monoclinic C3H3IN2O3 in P2_1/m, monoclinic was studied in r2SCAN+D3(BJ), where its shortest center-to-vertex distance in the H coordination polyhedron equals 1.083 angstrom and its first-shell H bond distance (max.) equals 1.090 angstrom.
Within r2SCAN+D3(BJ), monoclinic C30H10F6N2O4S2 in P2_1/c, monoclinic is found to have a shortest center-to-vertex distance in the H coordination polyhedron of 1.079 angstrom and a first-shell H bond distance (max.) of 1.083 angstrom.
monoclinic C8H4As2 in P2_1/c, monoclinic was studied in HSE06+D3, where its shortest center-to-vertex distance in the H coordination polyhedron equals 1.082 angstrom and its first-shell H bond distance (max.) equals 1.083 angstrom.
monoclinic CsHTe in P2_1/m, monoclinic was studied in PBEsol, where its shortest center-to-vertex distance in the H coordination polyhedron equals 1.684 angstrom and its first-shell H bond distance (max.) equals 1.684 angstrom.
Within rVV10, C31H19N3 in Cc is found to have a shortest center-to-vertex distance in the H coordination polyhedron of 1.087 angstrom and a first-shell H bond distance (max.) of 1.091 angstrom.
monoclinic C6H6Se4 in P2_1, monoclinic was studied in HSE06+D3, where its shortest center-to-vertex distance in the H coordination polyhedron equals 1.084 angstrom and its first-shell H bond distance (max.) equals 1.097 angstrom.
monoclinic C6H18SSi2 in C2/c, monoclinic was studied in HSE06+D3, where its shortest center-to-vertex distance in the H coordination polyhedron equals 1.090 angstrom and its first-shell H bond distance (max.) equals 1.093 angstrom.
monoclinic C10H18 in P2_1/c, monoclinic was studied in HSE06+D3, where its shortest center-to-vertex distance in the H coordination polyhedron equals 1.092 angstrom and its first-shell H bond distance (max.) equals 1.101 angstrom.